DFT results

Crystal; Symmetry; Case; Theory; Result
NbNiGe; P63mc; on the lattice of ZrNiGe; MS-B86bl; density of states within about 0.2 eV of the Fermi level 0.672 states/eV per atom
TiNbCN; P-3m1; -; HSE12; density of states within about 0.2 eV of the Fermi level 0.160 states/eV per atom
TaSnSSe3; P3m1; -; BEEF-vdW; density of states within about 0.2 eV of the Fermi level 0.422 states/eV per atom
Co3PtMn4; Im-3m; -; hybrid DFT (HSE06); "density of states within about 0.2 eV of the Fermi level 0.729 states/eV per atom; spin polarisation near the Fermi level -67.59 %; largest spin moment on one atom 4.099 μB"